Calculations on ZrFeCo2 (R-3m) with r²SCAN yield a magnetization of 0.96 T and a spin polarization ratio at the Fermi level of -43 %.

Calculations on U2N3H (C2/m, no. 12) with r²SCAN yield a magnetization of 0.31 T and a spin polarization ratio at the Fermi level of 100 %.

Calculations on V3Zn4 (P2_1/m, no. 11) with r²SCAN yield a magnetization of 0.009 T and a spin polarization ratio at the Fermi level of 8 %.

Calculations on Nb3BrCl7 (Cm, no. 8) with r2SCAN+rVV10 yield a magnetization of 0.046 T.